At the hybrid DFT (HSE06) level, Be2CaGe2 [P4/nmm] (r2SCAN-optimized geometry) shows a Sharvin conductance per unit area through the (001) plane of 0.107 ×10¹⁵ S/m², a Sharvin conductance per unit area through the (100) plane of 0.455 ×10¹⁵ S/m², a Sharvin conductance per unit area through the (110) plane of 0.406 ×10¹⁵ S/m², a Sharvin conductance per unit area through the (101) plane of 0.423 ×10¹⁵ S/m² and a Sharvin conductance per unit area through the (111) plane of 0.392 ×10¹⁵ S/m².
At the LAK level, L21 SnTiNi2 (r2SCAN-optimized geometry) (remark: the lattice has imaginary phonons at 295 K in one or more functionals) shows a Sharvin conductance per unit area through the (001) plane of 0.544 ×10¹⁵ S/m², a Sharvin conductance per unit area through the (110) plane of 0.560 ×10¹⁵ S/m² and a Sharvin conductance per unit area through the (111) plane of 0.583 ×10¹⁵ S/m².
According to hybrid DFT (HSE06), InPd2Y2 [P4/mbm] (r2SCAN-optimized geometry) has a Sharvin conductance per unit area through the (001) plane of 0.386 ×10¹⁵ S/m², a Sharvin conductance per unit area through the (100) plane of 0.264 ×10¹⁵ S/m², a Sharvin conductance per unit area through the (110) plane of 0.258 ×10¹⁵ S/m², a Sharvin conductance per unit area through the (101) plane of 0.389 ×10¹⁵ S/m² and a Sharvin conductance per unit area through the (111) plane of 0.383 ×10¹⁵ S/m².
At the DFT (r2SCAN) level, AlNb4C3 MAX phase (r2SCAN-optimized geometry) shows a Sharvin conductance per unit area through the (0001) plane of 0.240 ×10¹⁵ S/m², a Sharvin conductance per unit area through the (10-10) plane of 0.371 ×10¹⁵ S/m², a Sharvin conductance per unit area through the (11-20) plane of 0.376 ×10¹⁵ S/m² and a Sharvin conductance per unit area through the (10-11) plane of 0.370 ×10¹⁵ S/m².
According to DFT-PBEsol, Heusler InCu2Lu (r2SCAN-optimized geometry) has a Sharvin conductance per unit area through the (001) plane of 0.546 ×10¹⁵ S/m², a Sharvin conductance per unit area through the (110) plane of 0.553 ×10¹⁵ S/m² and a Sharvin conductance per unit area through the (111) plane of 0.589 ×10¹⁵ S/m².
At the r²SCAN + SOC level, C54 TiSi2 (lattice parameters ordered a < b < c) (remark: not checked against measurements) shows a Sharvin conductance per unit area through the (001) plane of 0.532 ×10¹⁵ S/m², a Sharvin conductance per unit area through the (100) plane of 0.672 ×10¹⁵ S/m², a Sharvin conductance per unit area through the (010) plane of 0.592 ×10¹⁵ S/m², a Sharvin conductance per unit area through the (110) plane of 0.656 ×10¹⁵ S/m², a Sharvin conductance per unit area through the (101) plane of 0.644 ×10¹⁵ S/m² and a Sharvin conductance per unit area through the (011) plane of 0.610 ×10¹⁵ S/m².
At the DFT (r2SCAN) level, orthorhombic NiTiSi (crystal structure from r2SCAN, cell edges b, a, c in order of increasing length) shows a Sharvin conductance per unit area through the (001) plane of 0.0606 ×10¹⁵ S/m², a Sharvin conductance per unit area through the (100) plane of 0.0574 ×10¹⁵ S/m², a Sharvin conductance per unit area through the (010) plane of 0.0809 ×10¹⁵ S/m², a Sharvin conductance per unit area through the (110) plane of 0.0772 ×10¹⁵ S/m², a Sharvin conductance per unit area through the (101) plane of 0.0586 ×10¹⁵ S/m² and a Sharvin conductance per unit area through the (011) plane of 0.0780 ×10¹⁵ S/m².
At the r²SCAN + SOC level, Sc2Ni2Sn [P4/mbm] (r2SCAN structure) shows a Sharvin conductance per unit area through the (001) plane of 0.766 ×10¹⁵ S/m², a Sharvin conductance per unit area through the (100) plane of 0.432 ×10¹⁵ S/m², a Sharvin conductance per unit area through the (110) plane of 0.413 ×10¹⁵ S/m², a Sharvin conductance per unit area through the (101) plane of 0.759 ×10¹⁵ S/m² and a Sharvin conductance per unit area through the (111) plane of 0.737 ×10¹⁵ S/m².
According to r²SCAN + SOC, In4NiCa [Cmcm] (r2SCAN cell and atomic positions, with b > c > a) has a Sharvin conductance per unit area through the (001) plane of 0.435 ×10¹⁵ S/m², a Sharvin conductance per unit area through the (100) plane of 0.543 ×10¹⁵ S/m², a Sharvin conductance per unit area through the (010) plane of 0.372 ×10¹⁵ S/m², a Sharvin conductance per unit area through the (110) plane of 0.536 ×10¹⁵ S/m², a Sharvin conductance per unit area through the (101) plane of 0.516 ×10¹⁵ S/m² and a Sharvin conductance per unit area through the (011) plane of 0.442 ×10¹⁵ S/m².
According to DFT (r2SCAN), Cu2ZrP2 [P-3m1] (r2SCAN-optimized geometry) has a Sharvin conductance per unit area through the (0001) plane of 0.214 ×10¹⁵ S/m², a Sharvin conductance per unit area through the (10-10) plane of 0.158 ×10¹⁵ S/m², a Sharvin conductance per unit area through the (11-20) plane of 0.155 ×10¹⁵ S/m² and a Sharvin conductance per unit area through the (10-11) plane of 0.170 ×10¹⁵ S/m².
According to r²SCAN + SOC, OsSi [Pm-3m] (remark: not checked against measurements) has a Sharvin conductance per unit area through the (001) plane of 0.349 ×10¹⁵ S/m², a Sharvin conductance per unit area through the (110) plane of 0.333 ×10¹⁵ S/m², a Sharvin conductance per unit area through the (111) plane of 0.333 ×10¹⁵ S/m² and a direction-averaged specific Sharvin conductance of 0.337 ×10¹⁵ S/m².
At the DFT (r2SCAN) level, MoSi2-type ZnTi2 (r2SCAN-optimized geometry) shows a Sharvin conductance per unit area through the (001) plane of 0.581 ×10¹⁵ S/m², a Sharvin conductance per unit area through the (100) plane of 0.725 ×10¹⁵ S/m², a Sharvin conductance per unit area through the (110) plane of 0.717 ×10¹⁵ S/m², a Sharvin conductance per unit area through the (101) plane of 0.716 ×10¹⁵ S/m² and a Sharvin conductance per unit area through the (111) plane of 0.716 ×10¹⁵ S/m².
At the LAK level, tetragonal YC2 (r2SCAN-optimized geometry) shows a Sharvin conductance per unit area through the (001) plane of 0.825 ×10¹⁵ S/m², a Sharvin conductance per unit area through the (100) plane of 0.653 ×10¹⁵ S/m², a Sharvin conductance per unit area through the (110) plane of 0.601 ×10¹⁵ S/m², a Sharvin conductance per unit area through the (101) plane of 0.706 ×10¹⁵ S/m² and a Sharvin conductance per unit area through the (111) plane of 0.644 ×10¹⁵ S/m².
According to hybrid DFT (HSE06), V2AlC MAX phase [P63/mmc] (r2SCAN structure) has a Sharvin conductance per unit area through the (0001) plane of 0.321 ×10¹⁵ S/m², a Sharvin conductance per unit area through the (10-10) plane of 0.767 ×10¹⁵ S/m², a Sharvin conductance per unit area through the (11-20) plane of 0.767 ×10¹⁵ S/m² and a Sharvin conductance per unit area through the (10-11) plane of 0.758 ×10¹⁵ S/m².
According to DFT-PBEsol, hexagonal AlPdY [P-62m] (r2SCAN-optimized geometry) has a Sharvin conductance per unit area through the (0001) plane of 0.733 ×10¹⁵ S/m², a Sharvin conductance per unit area through the (10-10) plane of 0.407 ×10¹⁵ S/m², a Sharvin conductance per unit area through the (11-20) plane of 0.410 ×10¹⁵ S/m² and a Sharvin conductance per unit area through the (10-11) plane of 0.689 ×10¹⁵ S/m².
At the DFT-PBEsol level, Nb3Ir [Pm-3n] (r2SCAN structure) shows a Sharvin conductance per unit area through the (001) plane of 0.573 ×10¹⁵ S/m², a Sharvin conductance per unit area through the (110) plane of 0.587 ×10¹⁵ S/m² and a Sharvin conductance per unit area through the (111) plane of 0.609 ×10¹⁵ S/m².